First-principles data

Ta5N6 (space group P63/mcm), (11-20) surface by PBEsol => work function 3.84 eV
LaMg6Ge2 (space group P-3m1), (01-13) surface by r2SCAN => work function 3.68 eV